Calculated properties

Ce-substituted Pca2₁ HfO2, 9.38% of cation sites, zero stress, single Hf29Ce3O64 SQS, homogeneous polarization switching via Pbcm, O ions crossing the cation planes; r2SCAN (remark: the same calculation in r2SCAN+rVV10 missed its lab check; real films switch at far lower fields); intrinsic coercive field for forward switching, from the steepest slope of the energy path 17.7 MV/cm; theoretical intrinsic coercivity from the steepest slope of the polarization-reversal path, backward 17.7 MV/cm